Within PBEsol + non-self-consistent spin-orbit coupling on rescaled r2SCAN geometries, a free-standing 0.94 nm thick (110) film of Rh (Fm-3m) (7 atomic layers) (remark: functionals differ widely on its moments) is found to have a DOS at EF of 1.65 states/(eV atom).

An O atom (bonded to 4 In; 2.97 Å from the defect) at an O vacancy holding one H (charge +1; as H on metal; the missing O was bonded to 4 In; nearest metals In at 2.1 Å, In at 2.2 Å, In at 2.3 Å, In at 2.6 Å and In at 3.5 Å) in amorphous InGaZnO_x (In/Ga/Zn molar ratio 10/1/1) was studied in HSE06 on r2SCAN geometries (remark: such values missed their lab check; a learned potential made the glass), where its ¹⁷O quadrupolar coupling constant C_Q equals 2.18 MHz.

Within r2SCAN, polar orthorhombic (Pca21) ZrO2 with N on 1.56% of the anion sites and F on 1.56% of the anion sites (zero stress, Zr₃₂O₆₂NF supercell, single domain, axis 1 ∥ long axis, axis 3 ∥ P (fluorite reference)) (remark: not checked against measurements) is found to have a second-order elastic constant C44 of 85 GPa, a second-order elastic constant C55 of 83 GPa and a second-order elastic constant C66 of 119 GPa.

Within HSE06-D3(BJ)//r2SCAN+rVV10, an inhibitor layer of benzotriazole (bound by benzotriazole + OH* → C6H4N3* + H2O) on a-Al₂O₃ slab with 7.2 surface OH per nm² (supercell area of 1.11 nm²) (remark: r2SCAN+rVV10 missed its lab check on layers' densities and losses; one patch of a glass that a learned potential made; the slab has a lower form) is found to have a ΔE_rxn per added molecule, 0 → 0.9 nm⁻² of -0.77 eV, a ΔE_rxn per added molecule, 0.9 → 1.8 nm⁻² of -0.58 eV, a ΔE_rxn per added molecule, 1.8 → 2.7 nm⁻² of -0.74 eV, a ΔE_rxn per added molecule, 2.7 → 3.6 nm⁻² of -0.25 eV and a ΔE_rxn per added molecule, 3.6 → 4.5 nm⁻² of 0.78 eV.

An In atom (bonded to 5 O at 2.11 to 2.18 Å) in amorphous In-Ga-Zn oxide (In:Ga:Zn = 2:2:1) (defect-free, quenched sample 8) was studied in LAK on r2SCAN geometries (remark: such values missed their lab check, which had only other elements; a learned potential made the glass), where its indium-115 quadrupolar coupling C_Q equals -106 MHz.

tetragonal P42/nmc Hf₀.₅Zr₀.₅O₂ with La substituting 6.25% of the cation sites and charge-compensating vacancies on 1.56% of the O sites (lattice-matched to the polar phase's (001) plane under -3% biaxial strain, own minimum-energy orientation, cation disorder from a single Hf₁₅Zr₁₅La₂O₆₃ SQS) was studied in PBEsol (remark: the same calculation in r2SCAN+rVV10 missed its lab check; the tetragonal cell is distorted, and is tetragonal only on average), where its energy referenced to the polar Pca21 film equals -9.4 meV per formula unit.

Within LAK on r2SCAN geometries, an O atom (bonded to 1 In, 1 Ga and 2 Zn; 3.11 Å from the defect) at an O vacancy holding one H (charge +1; as H on metal; the missing O was bonded to 1 In, 1 Ga and 2 Zn; nearest metals Ga at 1.9 Å, Zn at 2.1 Å, Zn at 2.5 Å, In at 2.6 Å and Ga at 3.5 Å) in InGaZnO₄ (amorphous, quench rate = 3 K/ps) (remark: such values missed their lab check; a learned potential made the glass) is found to have a ¹⁷O quadrupolar coupling constant C_Q of 2.22 MHz.

the intrinsic stacking fault on the (111) plane of an fcc Cu₀.₂₅Pd₀.₇₅ random solid solution (no solute redistribution) was studied in RPBE on r2SCAN geometries (remark: the same calculation in r2SCAN missed its lab check), where its planar fault energy equals 99.0 mJ/m².

The reaction Ru(tmm)(CO)3 → Ru(tmm)(CO)2* + CO (Ru(tmm)(CO)3 = tricarbonyl(trimethylenemethane)ruthenium) at a full inhibitor layer of (tert-butyl)(dimethylamino)dimethylsilane (bound by SiMe2(tBu)(NMe2) + H* → SiC6H15* + C2H7N; 2.1 per nm²), less one molecule per cell, on a-SiO₂ slab with 4.1 surface OH per nm² (at a gas pressure of 10 Pa, in a 1.45 nm² simulation cell) was studied in transition-state theory on optB88-vdW//r2SCAN+rVV10 (remark: not checked against measurements; one patch of a glass that a learned potential made; the slab has a lower form; with estimated vibrations), where its Arrhenius parameter Ea for the rate constant from the adsorbed state at 250 °C equals 1.66 eV, its log10 of the forward rate constant from the adsorbed state (s⁻¹) at 250 °C equals -4.1, its log10 of the backward rate constant (s⁻¹) at 250 °C equals 11.0, its log10 of the first-order rate constant for desorption of the gaseous product in s⁻¹ at 250 °C equals 12.6 and its log10 of the reaction probability per surface collision at 250 °C equals -14.2.

Within ωB97M-V//ωB97X-D3(BJ), the gas-phase dissociation SiI(OMe)⁻ → Si(OMe) + I⁻ (remark: not checked against measurements) is found to have an E_diss at 0 K of 0.96 eV.

Within r2SCAN, a free-standing 0.72 nm thick (110) film of Al3Sc (Pm-3m) (5 atomic layers, both faces Al-terminated, with 4.2 Cl atoms/nm² adsorbed in an ordered layer on the top face) (remark: this method missed its lab check on elements' work functions) is found to have a work function Φ averaged over both faces of 4.22 eV.

Within PBEsol, an (100)-oriented 180° domain boundary in polar orthorhombic Hf₀.₅Zr₀.₅O₂, space group Pca2_1 (with the tetragonal pattern kept and the polar layers shifted by half a cell, cations ordered in planes that alternate along c, at -1% biaxial strain across the polar axis) (remark: not checked against measurements) is found to have a domain wall energy of 458.4 mJ/m², an areal energy barrier for the whole domain wall to move by one step, oxygen not leaving its cation tetrahedron of 5.4 mJ/m² and a polarization discontinuity across the wall, O retained in its cation tetrahedron of 115.0 μC/cm2.

substitutional Cl on the O site in amorphous Ga-Zn-O (Ga:Zn = 2:1) (on a threefold-coordinated O site with Ga neighbors at 1.87, 1.90 and 1.94 Å in the pristine host) was studied in r2SCAN (remark: a learned potential made the glass; not checked against measurements; one site in one model), where its (+1/-1) transition level below the conduction band equals -0.38 eV.

Within r2SCAN+rVV10//rev-vdW-DF2, SiH4 adsorbed on Mo(110) precovered with 8.0 O per nm² (1.12 nm² cell) (remark: the same calculation in rev-vdW-DF2 missed its lab check on clean surfaces; the layer rearranges into a higher form than its reference, and a lower one may exist; an adsorbed state may be short-lived; it may split as it lands) is found to have an adsorption energy E_ads (negative = bound) of -2.28 eV and an adsorption energy relative to that on the clean surface (positive = destabilized) of 0.50 eV.

Within r2SCAN-D4/SMD//B3LYP-D4, the reaction in water of the OH⁻ anion with the silicon nitride model compound Si(NH₂)₂F-N(SiH₃)₂ to break the Si–N bond (3 additional explicit H₂O, etchant at 1 mol L⁻¹, associative reaction path) (remark: this method missed its lab check; the change with temperature is unreliable; probably overstates the barrier, as another protonated group would leave first; ωB97M-V's Si-N barriers are far below those from measured etch rates) is found to have a log10(k_Eyring/s⁻¹) per bond at 80 °C with 1 mol/L etchant of 4.1.

A C atom (bonded to H and 2 C, and to Si of the surface) of intact adsorbed MgCp2 on clean NiSi(010) (Pnma setting, b the shortest axis) (adsorbate coverage of 0.89 per nm²) was studied in RPBE ΔSCF on r2SCAN+rVV10 geometries (remark: its lab check passed, but had no case like this; the thin slab distorts; the surface is metastable, as it has a lower form; partly dissociated, with a bond stretched by over 18%; at best metastable, as a reacted form is lower), where its binding energy of the C 1s photoemission line (zero at the Fermi level, calibrated using one measured line) equals 284.37 eV.

A pair made of a substitutional C impurity and interstitial Cu in silicon-I (spin-polarized, total moment 1 μB at charge state 0 and 0 μB at charge state -1, not the lowest-energy structure but a metastable one at charge state 0) was studied in HSE06 (remark: one charge is never the lowest (negative U); the pair isn't bound at some charges; such values missed their lab check), where its relaxation energy in charge state 0, from the equilibrium geometry of charge state -1 equals 0.34 eV and its relaxation energy in charge state -1, from the equilibrium geometry of charge state 0 equals 0.46 eV.

The etch step *RuCl3 + *Cl → RuCl4(g) (the Ru is an adatom, and takes Cl from the terrace) on Ru(0001) with a terrace Cl density of 6.0 per nm² (cell area 1.01 nm²) was studied in r2SCAN+rVV10 (remark: a structure isn't fully relaxed; the open-shell product is less sure), where its ZPE correction to ΔEr to the separated products equals -0.04 eV.

P-doped Si₃Ge (P-4m2, 0.694% of Si sites substituted, 2.5×10²⁰ cm⁻³) (ordered alloy, periodic array of neutral dopants, site beside 4 Si, at the undoped r2SCAN lattice, site symmetry -42m, no spin-orbit coupling) was studied in LAK on r2SCAN geometries (remark: not checked against measurements; another form is close in energy, and other methods may prefer it), where its energy of the conduction valley at 0.33 of the way from Γ to Z relative to the band edge (undoped host) equals 0.156 eV and its change on doping in the energy of the conduction valley at 0.33 of the way from Γ to Z relative to the band edge equals -0.024 eV.

The reaction As4(g) → As4* (adsorption of a growth species) on H-terminated InP(001)-(2×2) (one H on each dimer, 1.39 nm² cell) was studied in r2SCAN+rVV10 (remark: not checked against measurements), where its adsorption energy (negative if bound) equals -0.64 eV.

near-interface oxygen vacancy in a-Al₂O₃/a-InGaZnO₄ (a-Al₂O₃ side, 1.4 Å from interface 2, site with 3 Al nearest neighbors) was studied in HISS (remark: one site in one model; shallow levels aren't counted; a nearby site is lower; a lower state of another sort isn't counted; a lower structure may be missing), where its Fermi-level-independent charge state in the band gap of amorphous InGaZnO₄ equals 2 e.

Within r2SCAN, Mg-site Ag in rock-salt magnesia (charge-state-specific ground-state geometry) (remark: the supercell may bias an open shell's anisotropy; not checked against measurements) is found to have an elastic dipole P at charge +1, Fermi level at the valence band maximum, with Pij = P δij (positive for expansion of the host) of 6.5 eV.

Within LAK on r2SCAN geometries, a Ga atom (bonded to 4 O; 3.82 Å from the defect) at interstitial H (charge +1; as a hydroxyl; nearest metals Ga at 2.4 Å, Ga at 2.6 Å, Ga at 2.6 Å, Ga at 2.8 Å and Ga at 3.4 Å) in amorphous Ga-Zn-O with Ga:Zn = 5:1 (remark: such values missed their lab check; a learned potential made the glass; includes a lasting rearrangement of the glass) is found to have a nuclear quadrupole coupling constant C_Q of ⁷¹Ga of 21.6 MHz.

Si on Al's site in Ru2Al3 (I4/mmm) (the 4e Al site) was studied in RPBE (remark: not checked against measurements), where its ΔEf relative to the most stable Si site (Ru-rich limit set by E_f = 0 for a native defect) equals 0.00 eV, its ΔEf relative to the most stable Si site (Al-rich limit set by E_f = 0 for a native defect) equals 0.00 eV and its formation energy relative to the most stable Si site, at the midpoint of the chemical potential range equals 0.00 eV.

Within r2SCAN-D4//ωB97X-D3(BJ), gaseous ZrCl(OMe)3 (name: chlorotrimethoxozirconium) (remark: not checked against measurements; the ion is at best metastable; a dipole-bound anion wouldn't show in this basis) is found to have an adiabatic electron affinity (AEA) of 0.07 eV.

gaseous InH2(NiPr2)⁻ (doublet, anion of: (diisopropylamido)dihydridoindium) was studied in ωB97X-D3(BJ), where its In Hirshfeld charge equals -0.01 e, its charge from Hirshfeld population analysis on each terminal H bound to the central In equals -0.22 e, its Hirshfeld charge on the diisopropylamido ligand equals -0.56 e, its Hirshfeld spin population on the In atom equals 0.71, its Hirshfeld spin population ρ_spin of each single-atom H substituent on the central In equals 0.07 and its Hirshfeld spin population on the diisopropylamido ligand equals 0.16.

Within RPBE//r2SCAN+rVV10, the reaction Zr* + 4 F* + 2 PMe3(g) → Zr vacancy + ZrF4(PMe3)2(g) at a top Zr atom (originally bonded to 6 F) on ZrF₄ (β polymorph), (1̄11) surface (cell area 1.80 nm²) (remark: not checked against measurements) is found to have an overall energy of reaction per atom etched of -0.13 eV.

CF₂CCHC(CF₂)OH on Al-terminated θ-CuAl₂(001) was studied in r2SCAN+rVV10//rev-vdW-DF2 (remark: the same calculation in rev-vdW-DF2 missed its lab check; some starts fell apart, so it may be short-lived), where its adsorption energy E_ads (negative = bound) equals -3.40 eV and its formation energy relative to H₂O(g), CH₄(g), HF(g) and H₂(g) equals 8.98 eV.

Within transition-state theory on r2SCAN+rVV10, the reaction Al-O + H2O → Al-OH + H-O of one molecule with one Al-O bond in vitreous Al₃O₃N (a single 1.72 Å bond taken as typical, Al under attack has 3 Al–O and 1 Al–N bonds, leaving O bridges 3 Al with angles of 109° and 144° to the attacked bond) (remark: not checked against measurements; a learned potential made the glass; other bonds change too; the search is unsure in glasses with a metal; includes the molecule's move from another atom, where it may react more easily; rough, as the saddle's unstable mode wasn't resolved; the attacked bond doesn't fully break; no tunnelling or back reaction) is found to have a log10(k/s⁻¹) at 400 °C, with the molecule already next to the bond of 11.5 and a log10(k/s⁻¹) at 900 °C, with the molecule already next to the bond of 12.3.

The band of the Si-H stretch of SiH3 bonded to Si (one mode per cell) at the reacting site after the step SiH4(g) → SiH3* + H* (at the two atoms of one dimer (bare Si and bare Si)) on clean Si0.25Ge0.75(001)-2×1 (simulation cell of 2.5 nm²) was studied in r2SCAN+rVV10 (remark: not checked against measurements; this method's intensities are noisy on Si and Ge, and weak ones by twofold or more; the product may have lower forms), where its integrated IR absorption intensity per cell, polarised along the surface normal equals 20 km/mol.

Within B3LYP-D4/C-PCM, the intermediate in the aqueous cleavage of the Si-Si bond of Si(SiH3)(OH)2-SiH3 (a cluster model of silicon) by water (helped by HF) (3 further explicit waters, etchant at 1 mol/L, direct path with no adduct; at this point: with the bond broken and a new group on the center) is found to have a d(Si–Si) for the bond to the leaving group of 4.294 angstrom.

The reaction HfCl4 → HfCl3* + Cl* at a full inhibitor layer of aniline (bound by aniline → aniline*; 1.8 per nm²) on clean Pt(111) (at a gas pressure of 10 Pa, in a 1.67 nm² simulation cell) was studied in transition-state theory on rev-vdW-DF2//r2SCAN+rVV10 (remark: not checked against measurements; from a constrained structure, not a true saddle; the product can fall back, so it assumes a further step that takes 1 s; the top may be a constrained point on the way into the layer; with estimated vibrations), where its log10 of the net rate per site in s⁻¹ at 150 °C, for this reaction in the absence of competing ones equals 4.1, its log10 of the net rate per site in s⁻¹ at 250 °C, for this reaction in the absence of competing ones equals 2.3 and its log10 of the net rate per site in s⁻¹ at 350 °C, for this reaction in the absence of competing ones equals 0.0.